Computed values

Within TASK, interstitial-type Cu defect near the boundary of non-crystalline Al2O3 on non-crystalline InGaZn4O7 (site in a-Al2O3 at 1.8 Å from interface no. 1, coordinated by 4 O in the +3 state and by 4 O in the +1 state) (remark: one site in one model; shallow levels aren't counted) is found to have a lowest-formation-energy charge state with the Fermi level at the valence band edge of amorphous InGaZn4O7 of 2 e and a defect charge state with the Fermi level at the conduction band edge of amorphous InGaZn4O7 of 1 e.